Computed values

crystal & space group & method & remark & mean electron mass [m_e] \\
\hline
MgVI$_4$ & P2/m, No. 10 & LDA & doubtful & 1.10 \\
ScNbCo$_2$Sb$_2$ & Pmn2$_1$, No. 31 & SOGGA & - & 1.34 \\
RaI$_4$ & P$\bar{1}$, No. 2 & OFR2 & doubtful & 0.60 \\
Cd$_6$Se$_5$Te & P31m, No. 157 & N12 & - & 0.06 \\